{"formula": "tetragonal Mg4PtCu", "sg": "I422", "xc": "r2SCAN", "absorption of a small sphere in water (400 to 700 nm) [μm²/μm³]": 20, "absorption of a small sphere in water (700 to 1350 nm) [μm²/μm³]": 3.5}
{"formula": "monoclinic Ta3W", "sg": "P2/m", "xc": "r2SCAN", "absorption of a small sphere in water (400 to 700 nm) [μm²/μm³]": 14, "absorption of a small sphere in water (700 to 1350 nm) [μm²/μm³]": 6.0}
{"formula": "orthorhombic Y2RhSi", "sg": "Amm2", "xc": "r2SCAN", "absorption of a small sphere in water (400 to 700 nm) [μm²/μm³]": 20, "absorption of a small sphere in water (700 to 1350 nm) [μm²/μm³]": 4.7}
{"formula": "La2Pt5Cu5", "sg": "Pmmm", "xc": "r2SCAN", "absorption of a small sphere in water (400 to 700 nm) [μm²/μm³]": 15, "absorption of a small sphere in water (700 to 1350 nm) [μm²/μm³]": 4.2}
{"formula": "tetragonal Zr2TiRu3", "sg": "P4/mmm", "xc": "r2SCAN", "absorption of a small sphere in water (400 to 700 nm) [μm²/μm³]": 8.2, "absorption of a small sphere in water (700 to 1350 nm) [μm²/μm³]": 4.1}
{"formula": "orthorhombic Fe3Ni2Pd2", "sg": "Cmmm", "xc": "r2SCAN", "absorption of a small sphere in water (400 to 700 nm) [μm²/μm³]": 13, "absorption of a small sphere in water (700 to 1350 nm) [μm²/μm³]": 4.5}
{"formula": "SrYCuSi3", "sg": "Fmmm", "xc": "r2SCAN", "absorption of a small sphere in water (400 to 700 nm) [μm²/μm³]": 13, "absorption of a small sphere in water (700 to 1350 nm) [μm²/μm³]": 5.6}
{"formula": "monoclinic Ta6NbW2", "sg": "C2/m", "xc": "r2SCAN", "absorption of a small sphere in water (400 to 700 nm) [μm²/μm³]": 14, "absorption of a small sphere in water (700 to 1350 nm) [μm²/μm³]": 5.3}